Sr2ZnS3 (#62), P atom occupying a S lattice site (P_S) (site 2 of 3), 1 in every 24 substituted by r²SCAN -> total spin moment ms of the cell 1 μB, largest local magnetic moment (spin contribution) 0.408 μB
Ba6Sc3AlO12 (#38) by SevenNet-0 (machine-learned potential) -> vt (polycrystal) 2.666 km s⁻¹, elastic Debye temperature θD 347.4 K
CoNi4(100) surface (#87), 8.2 Å slab by HSE (remark: doubtful) -> work function 4.17 eV
Mg4PdAg2 (R-3m), Hg substituting for Ag, 1 in 8 by r²SCAN -> near-Fermi-level density of states (DOS, window half-width ≈ 0.4 eV) 0.302 states/eV per atom
Sc2Fe3Cu (#194) by r2SCAN+rVV10 (remark: doubtful: it includes the strain energy of another functional's geometry) -> E_form -0.13 eV atom⁻¹
CuAl2-type FeGe2, In atom occupying a Fe lattice site (In_Fe), 1 in every 8 substituted by r²SCAN -> near-Fermi-level density of states (DOS, window half-width ≈ 0.4 eV) 0.413 states/eV per atom, spin polarization near the Fermi level -2.33 %, total spin moment ms of the cell 12.07 μB, largest local magnetic moment (spin contribution) 2.415 μB
Hf3Ti2In3 (P63/mcm), (10-10) surface, 14.2 Å film by r²SCAN -> avg. NN distance rNN 2.867 Å, film thickness t from the outermost nuclear positions 13.15 Å, smallest interatomic separation 2.795 Å
TaGe2 (P6222), (11-20) surface, 6.6 Å film by vdW-DF3-opt1 -> near-Fermi-level density of states (DOS, window half-width ≈ 0.2 eV) 0.502 states/eV per atom
Cd5HgSSe5 (#146), Sb atom occupying a Se lattice site (Sb_Se) (site 2 of 3), 1 in every 20 substituted by GGA-PBEsol (remark: doubtful) -> total spin moment ms of the cell 0.239 μB, largest local magnetic moment (spin contribution) 0.052 μB
Al4P3As (Pmm2), neutral As-on-P antisite (site 1 of 2), 32-atom cell, from the pure elements by rVV10 (remark: doubtful: it includes the strain energy of another functional's geometry) -> ΔEf 0.47 eV
CaY3 (P-6m2), (11-20) surface, 3.6 Å film by r²SCAN (remark: doubtful: the cells may differ in a second way, such as a distortion that only some of them made, so their differences needn't come from the stated change) -> work function 2.72 eV
Ba3Ti2SnO9 (P-3m1), neutral O vacancy (next to 1 Sn and 1 Ti), 30-atom cell by DD-r2SCANH -> calculated largest energy gap near the Fermi level 2.914 eV, calculated occupied-unoccupied gap 2.914 eV